At the DFT (r2SCAN) level, Mo at the Rh(111)/TiN(001) coincidence interface (one solute atom per 1.00 nm², matched at 16:11 surface cells, rotated by 4.3°, TiN strained by 2.4% and -0.8%) (remark: not checked against measurements; an idealized interface, with no sites tried inside the TiN) shows an E_seg,min (from a bulk Rh substitutional site, negative if bound) of -0.11 eV.
At the DFT (r2SCAN) level, the (101) surface of TaAl3 (space group I4/mmm) (D022 structure, 17.5 Å slab, relaxed in the 1×1 cell, cut between atomic planes 0.87 Å apart, with Al outermost on both sides, on one of the slab's two faces, for the Al atom 1.61 Å below the outermost atom) (remark: r2SCAN probably overstates the clean faces' magnetism) shows a z − z_bulk (z along the outward surface normal) of 0.07 Å, a magnitude of the lateral shift from the unrelaxed bulk position of 0.06 Å, a QTAIM atomic charge of 0.57 e, a minimum Al-Al distance of 2.644 Å and a magnetic moment on the atom of 0.00 μ_B.
According to PBE0-D3(BJ)/SMD//B3LYP-D4, the aqueous cleavage of the Ge-Ge bond of GeH2(GeH3)-GeH3 (a cluster model of germanium) by OH⁻ (4 further explicit waters, etchant at 1 mol/L, direct path with no adduct) (remark: this method missed its lab check; ωB97M-V's barriers for Ge and SiGe are far above those from measured etch rates) has a Gibbs free energy barrier at 25 °C (largest rise from the reactants or any preceding minimum) of 105.9 kJ/mol and a per-bond log10 TST rate (rate in s⁻¹) for 1 M etchant at T = 25 °C of -5.8.
According to PBEsol on HSE06 geometries, the Cd–Mn complex (Cd_Ga–Mn_Ga) in wurtzite GaN (charge +1, spin 1, about Cs symmetry, nucleus: Ga with 4 N at 1.93 to 2.04 Å, 3.18 Å from the atom with the most spin) has a ⁶⁹Ga quadrupolar coupling constant C_Q of 24.3 MHz and a spin-up minus spin-down electron count in the atom's Voronoi cell of 0.008 electrons.
At the DFT (r2SCAN) level, O interstitial defect in amorphous InGaZnO4, cooling rate = 270 K/ps (at a site where it rests at charge 0 as a peroxide ion, with O bonded to Zn at 2.00 Å, In at 2.09 Å, and O bonded to In at 2.12 Å, Zn at 2.27 Å, Zn at 2.32 Å) (remark: a learned potential made the glass; not checked against measurements, and a related check on crystals missed; a single hole may be bound too weakly; one site in one model; includes a lasting rearrangement of the glass; the holes would rather be in the valence band) shows an effective correlation energy U of 0.90 eV.
According to r²SCAN+rVV10, the added Zr atom (originally bonded to 6 F) carrying 1 acnac (the surface has 1 F fewer; acnac = 4-iminopent-2-en-2-olate) on β-ZrF4(100) plus one ZrF4 formula unit (1.54 nm² cell) has an atoms-in-molecules (AIM) Bader charge of Zr of 2.79 e, a total net charge on the ligands (Bader) of -0.46 e, an outward atomic displacement of Zr of 0.14 Å, a shortest zirconium–surface bond length of 2.11 Å and a remaining back-bond count of the Zr atom to the surface of 4.
At the HSE06 ΔSCF on r²SCAN geometries level, P on C's site next to Si on C's site in 4H-SiC (space group P63mc) (4H polytype, charge +1, on the C site with 4 Si at 1.88 to 1.90 Å and the C site with 4 Si at 1.89 Å, atom: P with 4 Si at 2.13 to 2.15 Å, part of the defect) (remark: such values missed their lab check, which had only other elements) shows a P 2p core-level binding energy shift relative to substitutional P on the Si site in charge state +1 of -3.13 eV.
According to r²SCAN on HSE06 geometries, Zn-site K in wurtzite ZnO (charge 0, spin 1/2, about Cs symmetry, nucleus: Zn with 4 O at 1.95 to 1.98 Å, 4.67 Å from the atom with the most spin, mean of 2 alike) (remark: the sign means little, as η is near 1) has a quadrupole coupling constant of ⁶⁷Zn of -3.86 MHz.
According to LAK on r²SCAN geometries, an O atom (bonded to 1 In and 2 Ga at 1.83 to 2.16 Å) in amorphous indium gallium oxide with an atomic In:Ga ratio of 1:2 (defect-free, quenched sample 8) (remark: such values missed their lab check; a learned potential made the glass) has a NQCC C_Q for ¹⁷O of 4.84 MHz.
At the r²SCAN+rVV10//rev-vdW-DF2 level, the reaction TiCpCl3* + H* → TiCpCl2* + HCl* on Al-terminated Al3Ti(110) precovered with 17.1 H per nm² (1.4 nm² cell) (remark: the same calculation in rev-vdW-DF2 missed its lab check on clean surfaces' barriers; the layer rearranges into a higher form than its reference, and a lower one may exist; the search may have missed a lower arrangement of the layer) shows an activation energy E_a (reference: reactants adsorbed separately) of 2.71 eV.
At the DFT (r2SCAN) level, a Zn atom (bonded to 4 O; 3.26 Å from the defect) at interstitial H (charge -1; as H on metal; nearest metals Zn at 1.7 Å, Zn at 1.7 Å, Ga at 2.9 Å, Zn at 3.2 Å and Zn at 3.2 Å) in amorphous Ga-Zn oxide (Ga:Zn = 1:5) (remark: not checked against measurements; a learned potential made the glass; usually not the lowest form at this charge; without the cell's charged background, about 0.2 eV higher per unit of positive charge; with the core hole its sign may differ) shows a Zn 1s XPS binding energy shift (initial-state approximation) referenced to the mean of all Zn sites in the defect-free film of -0.03 eV and a Zn 1s binding energy shift without final-state effects, relative to the same atom in the absence of the defect of -0.01 eV.
According to r²SCAN+rVV10, an unsupported (101) nanosheet comprising 8 cationic layers of orthorhombic Pbcn-Hf0.5Zr0.5O2 (indexed on a 4.9 × 5.7 × 5.2 Å cell, Hf and Zr in alternate planes, with 3 H2O taken up on each face per 41 Å² cell) (remark: not checked against measurements) has a layer-averaged cation Bader charge (cation layer 1 from the surface, mean of top and bottom) of 2.69 e, a layer-averaged cation Bader charge (cation layer 2 from the surface, mean of top and bottom) of 2.69 e, a layer-averaged cation Bader charge (cation layer 3 from the surface, mean of top and bottom) of 2.68 e and a layer-averaged cation Bader charge (cation layer 4 from the surface, mean of top and bottom) of 2.68 e.